DFT results

## Al2 C1 Ga1 (space group P3m1)
DFT (r2SCAN) results
net magnetization: 0.00 μB/atom

## Li2 Ni1 O3 (space group C2/m)
r2SCAN+U results
net magnetization: 0.00 μB/atom

## ZnSnSb2 (space group I-42d)
HSE06+D3 results
net magnetization: 0.00 μB/atom

## Nb5Si3 (pentaniobium trisilicide) (space group I4/mcm)
DFT (r2SCAN) results
net magnetization: 0.00 μB/atom

## Li2BiSbSe4 (space group P2/m)
r2SCAN+rVV10 results
net magnetization: 0.00 μB/atom

## ordered Ga0.5Al0.5P (space group Pna2_1)
DFT (r2SCAN) results
net magnetization: 0.00 μB/atom

## Pd2 S1 Se2 (space group Pmmn)
r2SCAN+rVV10 results
net magnetization: 0.00 μB/atom

## Cs2 Na1 Ni3 Rh1 Te6 (space group R-3m)
DFT (r2SCAN) results
net magnetization: 0.00 μB/atom

## Ir2 Ni2 Pt1 (space group I4/mmm)
DFT (r2SCAN) results
net magnetization: 0.00 μB/atom

## N7 Nb6 (space group R-3)
DFT (PBEsol) results
net magnetization: 0.00 μB/atom

## Al2 F12 Mg1 Si1 (space group R-3)
DFT (r2SCAN) results
net magnetization: 0.00 μB/atom

## La4Nb4W5O27 (space group P4/mmm)
DFT (r2SCAN) results
remark: the magnetic order is undecided
net magnetization: 0.04 μB/atom